First-principles data

When ordered Hf₀.₅Ti₀.₅Se₂ [P2₁/c, no. 14] (at 6 GPa) is calculated with DFT (LDA), the density of states within about 0.4 eV of the Fermi level is 0.254 states/eV per atom. We ran vdW-DF-C09 on Mo1 O8 V3 [Cm, no. 8] (at 9 GPa) and found that its density of states within about 0.4 eV of the Fermi level is 0.406 states/eV per atom.